Simulation summary

When an indium substitutional on silver (In_Ag) in Sr₇Ag₃ [P6₃mc] (1 in 12) is calculated with PBEsol, the DOS near E_F (about ±0.4 eV) is 0.900 states/eV per atom.

We ran PBEsol+DMFT on Cs2PdBi2 [Cmcm] and found that its calculated bandgap is 0.57 eV.

We ran r²SCAN on a germanium substitutional on indium (Ge_In) (site 2 of 3) in CoIn₆ [P4/mmm] (1 in 24) and found that its DOS near E_F (about ±0.4 eV) is 0.579 states/eV per atom.

We ran PET-OMat-S (machine-learned potential) on a tin substitutional on bismuth (Sn_Bi) in RbKAuBi [Ama2] (1 in 8) and found that its substitution energy E_sub is 0.54 eV.

When ordered CoZnSn₀.₅Si₀.₅ [Amm2] is calculated with vdW-DF-cx, the DOS near E_F (about ±0.4 eV) is 0.602 states/eV per atom.

We ran HSE06 on a (100) film of PdAu₄Ag₃ (about 10 Å thick ({110} on the underlying tetragonal axes), with Cu for the outermost Ag) and found that its calculated bandgap is 0.00 eV.

When the (11-20) surface of TiNbCAs [P-3m1] (8.1 Å film) is calculated with r²SCAN, the DOS near E_F (about ±0.2 eV) is 0.340 states/eV per atom.

We ran SCAN+rVV10 on a gold substitutional on palladium (Au_Pd) (4-fold site) in Y₂Pd₃RhGe₄ [C222] (1 in 9) and found that its DOS near E_F (about ±0.4 eV) is 0.471 states/eV per atom.

When Ga₂S₂Se [I4₁md] is calculated with PBEsol, the shear modulus (VRH average) is 18.68 GPa, the Young's modulus (Voigt–Reuss–Hill average) is 45.91 GPa, the single-crystal elastic constant C11 is 66.62 GPa, the single-crystal elastic constant C12 is 13.06 GPa, the single-crystal elastic constant C13 is 12.28 GPa and the single-crystal elastic constant C33 is 48.34 GPa.

We ran SOGGA on Zr₃B₄ [Immm] (remark: doubtful: it includes the strain energy of another functional's geometry) and found that its enthalpy of formation is -0.91 eV/atom.

When FeCo₃ [P3̄m1] is calculated with HSE06, the calculated bandgap is 0.00 eV.

We ran r²SCAN on neutral copper on the yttrium site (Cu_Y) in Mg₃Y₃CuSi₂ [P6̄2m] (27-atom cell) and found that its mean outward displacement of first-shell atoms from the defect site is -0.032 Å and its displacement d_max of the most displaced host atom is 0.200 Å.